Calculated properties

When the (110) surface of epsilon-Bi2O3 in Pccn (ending in BiO over BiO and 2 O, from the bulk band edges) is calculated with r2SCAN, the ionization potential (IP) is 5.29 eV.
We ran HSE06 on the (210) facet of KBaAsO$_4$ in Pnma (O termination above O, from the bulk band edges) and found that its ionization potential (IP) is 7.39 eV.
When the (110) facet of orthorhombic beryllium silicon nitride (BeN termination above BeN and SiN, from the bulk band edges) is calculated with HSE06, the ionization potential (IP) is 8.27 eV.
When the (110) facet of ordered InAs$_{0.75}$P$_{0.25}$ in P$\bar{4}$3m (In$_2$AsP termination above In$_2$As$_2$, from the bulk band edges) is calculated with HSE06, the ionization potential (IP) is 5.30 eV.
We ran r2SCAN on the (105) facet of Cu$_2$CdSiS$_4$ in I$\bar{4}$2m (Cu termination above S and Cd, from the bulk band edges) and found that its ionization potential (IP) is 5.21 eV.
We ran r²SCAN+rVV10 on the (10-17) surface of SrCaSe2 in R-3m (ending in half a plane of Sr over Se, from the bulk band edges) and found that its ionization potential (IP) is 4.40 eV.
When the (110) facet of ordered Cd$_{0.75}$Zn$_{0.25}$Te in P$\bar{4}$3m (CdZnTe$_2$ termination above Te, from the bulk band edges) is calculated with r²SCAN+rVV10, the ionization potential (IP) is 5.53 eV.
When the (100) surface of PbZrO3 in Amm2 (ending in half a plane of PbO over ZrO2, from the bulk band edges) is calculated with r2SCAN, the ionization potential (IP) is 5.86 eV.
When the (100) facet of silver dichromate in P$\bar{1}$ (O termination above O and O, from the bulk band edges) is calculated with HSE06, the ionization potential (IP) is 7.76 eV.
When the (100) surface of C2H3CuN4S in P21/c (ending in H (out of CH) over C (out of CH) and 2 H, from the bulk band edges) is calculated with r²SCAN+rVV10, the ionization potential (IP) is 3.46 eV.
We ran r²SCAN+rVV10 on the (100) facet of KSn(C$_2$O$_4$)F in P2$_1$/c (Sn termination above O, from the bulk band edges) and found that its ionization potential (IP) is 5.81 eV.
When the (221) facet of Mg$_4$VN$_4$ in P$\bar{1}$ (N termination above MgVN, from the bulk band edges) is calculated with r2SCAN, the ionization potential (IP) is 3.32 eV.
When the (100) facet of CaLaFeSbO$_6$ in P1 (O termination above O, O and CaLaFeSb, from the bulk band edges) is calculated with HSE06, the ionization potential (IP) is 4.74 eV.
When the (111) facet of YSc$_5$N$_6$ in C2/m (Sc$_2$N$_2$ termination above YScN$_2$, from the bulk band edges) is calculated with HSE06, the ionization potential (IP) is 3.90 eV.
We ran r2SCAN on the (101) facet of yttrium oxyfluoride in Pnma (Y termination above F, from the bulk band edges) and found that its ionization potential (IP) is 6.04 eV.
When the (010) surface of SnS in Cmcm (ending in Sn over S, from the bulk band edges) is calculated with r²SCAN+rVV10, the ionization potential (IP) is 4.89 eV. In the lab, SnS (Pnma) shows an ionisation energy of 4.71 eV (single crystal, 300 K, XPS).
When the (10$\bar{1}$) facet of Ca$_5$GeSe$_6$ in C2/m (Ca$_5$GeSe$_6$ termination above Ca$_5$GeSe$_6$, from the bulk band edges) is calculated with r²SCAN+rVV10, the ionization potential (IP) is 4.86 eV.
When the (10$\bar{1}$) facet of CuMg$_2$V$_2$O$_8$ in P2$_1$/c (O termination above O and O, from the bulk band edges) is calculated with HSE06, the ionization potential (IP) is 8.59 eV.
When the (10$\bar{1}$1) facet of BaCa$_2$Te$_3$ in P$\bar{3}$m1 (half a plane of Te termination above Ca, Te and Ba, from the bulk band edges) is calculated with HSE06, the ionization potential (IP) is 5.12 eV.
We ran HSE06 on the (001) surface of SiTe2 in I-42d (ending in 2 Te over Si, from the bulk band edges) and found that its ionization potential (IP) is 5.62 eV.
When the (001) facet of meyerhofferite (CaB$_3$O$_3$(OH)$_5$·H$_2$O) (H termination above H and O$_3$H$_2$, from the bulk band edges) is calculated with r²SCAN+rVV10, the ionization potential (IP) is 6.92 eV.
We ran HSE06 on the (001) facet of Sr$_2$RhO$_3$ in Immm (O termination above Sr, from the bulk band edges) and found that its ionization potential (IP) is 3.02 eV.
We ran r²SCAN+U on the (100) facet of Ba$_5$Co$_5$O$_{14}$ in C2 (Ba$_2$CoO$_2$ termination above O, from the bulk band edges) and found that its ionization potential (IP) is 4.45 eV.
When the (110) facet of Bi$_3$GaO$_6$ in Cmc2$_1$ (O termination above Bi, O and Ga, from the bulk band edges) is calculated with r2SCAN, the ionization potential (IP) is 5.71 eV.